Computed values

When Tl2CuNp3O12 (space group P-1) is calculated with r²SCAN+U, the absolute local spin moment on Cu including SOC is 0.69 μ_B and the net spin magnetic moment including spin–orbit interaction is 1.93 μB per formula unit.

When K$_3$IrF$_7$ (space group Cm, #8) is calculated with DFT-r2SCAN, the E_above_hull is 49 meV/atom, the cohesive energy of the solid is 3.91 eV/atom, the ρ is 3.98 g/cc, the formation energy with SOC is -2.486 eV/atom and the cohesive energy E$_c$ including the spin-orbit interaction is 3.86 eV/atom.

When C$_{24}$H$_{30}$Cl$_4$N$_4$O$_2$ (space group P$\bar{1}$, #2) is calculated with DFT-HSE06, the calculated minimum direct band gap is 3.63 eV and the calculated electronic band gap E$_g$ with SOC included is 3.60 eV.

We ran DFT-r2SCAN on SrPdAuIn$_2$ (space group P4/nmm, #129) and found that its cell volume per atom is 24.3 Å³ per atom.

When Gd$_3$Cu$_3$Sb$_4$ (space group I$\bar{4}$3d, #220) is calculated with DFT-r2SCAN, the ratio of bulk modulus to shear modulus is 1.50, the P-wave velocity V$_P$ is 4.21 km/s, the S-wave velocity V$_S$ is 2.50 km/s, the mean sound speed is 2.77 km/s, the Debye temperature θ$_D$ is 293 K and the amorphous limit of the lattice thermal conductivity is 0.65 W/m-K.

When TiK2I2Br4 (space group C2/m, no. 12) is calculated with DFT-HSE06, the calculated VBM–CBM gap is 2.27 eV.

When LaAgGa (space group P$\bar{6}$m2, #187) is calculated with DFT-r2SCAN, the spectral extent of optical hyperbolicity is 0.00 eV and the average interband ε₂ between 800 and 2500 nm is 33.

We ran DFT-HSE06 on Ra$_2$Cu$_2$PuS$_5$ (space group C2/m, #12) and found that its calculated VBM–CBM gap is 0.65 eV.

We ran DFT-r2SCAN on Ti$_2$MnCu (space group Fm$\bar{3}$m, #225) and found that its ε$_1$ at 633 nm is -1.4 and its imaginary part of the dielectric function at 633 nm is 20.

We ran DFT-r2SCAN on Y$_7$NiSe$_5$ (space group Cmcm, #63) and found that its Ni-site V$_{zz}$ is 4.79 ×10²¹ V/m², its asymmetry parameter η of the Ni EFG tensor is 0.96, its magnitude of the Ni quadrupole coupling constant is 18.7 MHz and its highest Ni NQR frequency is 10.7 MHz.

We ran DFT-r2SCAN on CaLa$_5$Al$_3$ (space group P6$_3$/mcm, #193) and found that its unscreened free-electron (Drude) plasma energy is 2.27 eV, its unscreened plasma energy (minimum over polarisation directions) is 1.92 eV, its ħω of the lowest plasmon is 11.93 eV, its plasmonic quality factor −ε$_1$/ε$_2$ at 633 nm is 0.26, its percentage of solar radiation absorbed by an opaque slab is 39 % and its daylight transmission at 10 nm thickness is 22 %.

When Ca$_2$MnZrO$_6$ (space group P2$_1$/c, #14) is calculated with r²SCAN+U, the modulus of rigidity (G) is 101 GPa, the E-modulus is 256 GPa, the Poisson coefficient is 0.26, the ρ is 4.61 g/cc, the B is 180 GPa and the universal anisotropy index A^U is 0.13.